With HISS, we obtain for InCu5Ga2 in I4/mmm (remark: doubtful: it includes the strain energy of another functional's geometry) an excess enthalpy over a mechanical mixture of Pm-3m In3Ga and Pm-3m Cu3Ga of 47.24 meV/atom.